DFT results

Compound & Method & Remark & Result \\
\hline
scission of surface-bound CH$_3$CCCCH$_3$ into surface-bound CH$_3$CC and CH$_3$C on the Al/Ni termination of NiAl(110) & rev-vdW-DF2 & - & r‡(C–C), breaking bond 2.16 angstrom; rigid-slab imaginary frequency at the first-order saddle point, given as a positive number 226 cm-1; net adsorbate charge at the transition state from Bader analysis -2.18 e; ZPE(TS) − ZPE(reactant state) -0.07 eV \\
the reaction CH3C(C)CHC(C)CH2* → CH3C(C)CH* + CH2CC* on Ru(10-15) & rev-vdW-DF2 & - & r‡(C–C), breaking bond 2.06 angstrom; rigid-slab imaginary frequency at the first-order saddle point, given as a positive number 404 cm-1; net adsorbate charge at the transition state from Bader analysis -1.35 e; ZPE(TS) − ZPE(reactant state) -0.05 eV \\
the reaction CHC* → CH* + C* on Cu(111) & rev-vdW-DF2 & the saddle has no imaginary mode on a rigid slab & r‡(C–C), breaking bond 2.48 angstrom; net adsorbate charge at the transition state from Bader analysis -1.00 e; ZPE(TS) − ZPE(reactant state) -0.06 eV \\
the reaction C2H5* → CH3* + CH2* on Rh(211) & rev-vdW-DF2 & - & r‡(C–C), breaking bond 1.98 angstrom; rigid-slab imaginary frequency at the first-order saddle point, given as a positive number 494 cm-1; net adsorbate charge at the transition state from Bader analysis -0.17 e; ZPE(TS) − ZPE(reactant state) -0.08 eV \\
the reaction cyclo[CCHCHCHCH]* → CHCHCHCHC* on Ru/Si-terminated CsCl-type RuSi(110) & rev-vdW-DF2 & - & r‡(C–C), breaking bond 2.08 angstrom; rigid-slab imaginary frequency at the first-order saddle point, given as a positive number 387 cm-1; net adsorbate charge at the transition state from Bader analysis -1.12 e; ZPE(TS) − ZPE(reactant state) -0.07 eV \\
surface reaction CCHC_ads → CHC_ads + C$_{ads}$ over Co(0001) & rev-vdW-DF2 & the barrier may be too low, as DFT didn't follow the whole path & r‡(C–C), breaking bond 2.02 angstrom; rigid-slab imaginary frequency at the first-order saddle point, given as a positive number 191 cm-1; net adsorbate charge at the transition state from Bader analysis -1.20 e; ZPE(TS) − ZPE(reactant state) -0.07 eV \\
decomposition of adsorbed CH$_3$C(O)$_2$CC(C)O to adsorbed CH$_3$C(O)O and adsorbed CC(C)O on the Mo(110) surface & rev-vdW-DF2 & - & r‡(C–C), breaking bond 2.08 angstrom; rigid-slab imaginary frequency at the first-order saddle point, given as a positive number 396 cm-1; net adsorbate charge at the transition state from Bader analysis -3.03 e; ZPE(TS) − ZPE(reactant state) -0.05 eV \\
the reaction C2H2* → 2 CH* on Al-terminated γ-TiAl(110) & rev-vdW-DF2 & - & r‡(C–C), breaking bond 2.03 angstrom; rigid-slab imaginary frequency at the first-order saddle point, given as a positive number 387 cm-1; net adsorbate charge at the transition state from Bader analysis -2.90 e; ZPE(TS) − ZPE(reactant state) -0.08 eV \\